DFT results

Compound; Symmetry; System; Functional; Remark; Result
gallium(III) antimonide; -; -; PBEsol+D3(BJ); -; highest Γ-point phonon frequency of the simulation cell 234.3 1/cm
Ba₆N₂BiSb; P6̄m2, no. 187; -; r2SCAN; -; "highest Γ-point phonon frequency of the simulation cell 444.5 1/cm; mixing enthalpy with respect to P63/mmc Ba₃NSb and P63/mmc Ba₃NBi 0.786 meV atom⁻¹"
In2Ga2SbP3; Cmm2; -; PBE+D3; -; highest Γ-point phonon frequency of the simulation cell 319.8 1/cm
Cs₂KGaCl₆; F4̄3m, no. 216; -; PET-OMat-S (machine-learned potential); -; highest Γ-point phonon frequency of the simulation cell 283.4 1/cm
Pb₃SiGe₄; P4̄3m, no. 215; -; PET-MAD-S 1.6 (machine-learned potential); -; "highest Γ-point phonon frequency of the simulation cell 328.0 1/cm; mixing enthalpy with respect to F4̄3m SiGe and F4̄3m PbGe 39.30 meV atom⁻¹"
Ta3HfTi4Si8; Pmm2; -; PET-OMat-S (machine-learned potential); -; highest Γ-point phonon frequency of the simulation cell 403.0 1/cm
Sc2Pb4NbBiO12; Pmm2; -; SevenNet-0 (machine-learned potential); -; highest Γ-point phonon frequency of the simulation cell 748.6 1/cm
rock salt lead(II) telluride; Fm3̄m, no. 225; -; PET-MAD-S 1.6 (machine-learned potential); -; highest Γ-point phonon frequency of the simulation cell 54.19 1/cm
indium(III) antimonide; -; -; LDA; doubtful; highest Γ-point phonon frequency of the simulation cell 178.2 1/cm
Cd₄Se₃S; P4̄3m, no. 215; -; Stillinger-Weber (force field); -; "highest Γ-point phonon frequency of the simulation cell 344.4 1/cm; mixing enthalpy with respect to F4̄3m CdSe and F4̄3m CdS 3.546 meV atom⁻¹"
Al₆P₄SbAs; Cm, no. 8; -; PBEsol; -; "highest Γ-point phonon frequency of the simulation cell 435.1 1/cm; mixing enthalpy with respect to Imm2 Al₃P₂As and Imm2 Al₃P₂Sb 5.296 meV atom⁻¹"
WS2; -; sheet; Stillinger-Weber (force field); -; highest Γ-point phonon frequency of the simulation cell 486.1 1/cm
NaLiTa2O6; R3; -; r2SCAN; -; "highest Γ-point phonon frequency of the simulation cell 799.5 1/cm; mixing enthalpy with respect to R3̄ LiTaO₃ and R3̄ NaTaO₃ 8.687 meV atom⁻¹"
Be₂SeS; P4̄m2, no. 115; -; PBE; -; "highest Γ-point phonon frequency of the simulation cell 632.1 1/cm; mixing enthalpy with respect to F4̄3m BeSe and F4̄3m BeS 16.15 meV atom⁻¹"
aluminium arsenide; C2/m, no. 12; -; GFN1-xTB (tight binding); -; highest Γ-point phonon frequency of the simulation cell 438.8 1/cm
rock salt barium sulphide; Fm3̄m, no. 225; -; PET-MAD-S 1.6 (machine-learned potential); -; highest Γ-point phonon frequency of the simulation cell 180.0 1/cm